First-principles data

formula, symmetry, method, net magnetization [Bohr magnetons per atom]
C15 ZrCr2, "Fd-3m, #227", LDA, 0.00